We ran RPBE//rev-vdW-DF2 on AlCl3 on iPr-dad-precovered Al/Ni-terminated NiAl(110) (1.2 iPr-dad/nm²) (1.64 nm² cell, iPr-dad: 1,4-diisopropyl-1,4-diazabutadiene) (remark: the same calculation in rev-vdW-DF2 missed its lab check on clean surfaces; the clean surface's cell may differ in width) and found that its ΔE_ads relative to the clean surface (positive = weaker adsorption) is 0.17 eV.